compound  system  functional  remark  ΔE of reaction with adsorbates at infinite separation [eV]
elementary step CCCH2CH2C(O)O* + O* → CCCH2CHC(O)O* + OH* on Ir(100)  -  r2SCAN+rVV10//rev-vdW-DF2  not checked against measurements  -0.18
the reaction CH3OH* → CH3* + OH* on Rh(111) precovered with 11.9 F per nm²  1.01 nm² cell  rev-vdW-DF2  not checked against measurements  1.16
scission of chemisorbed Ni(PF3) into adsorbed Ni and adsorbed PF3 on Al-terminated NiAl(100)  -  optB88-vdW//rev-vdW-DF2  this method puts whole depositions too far uphill  -0.62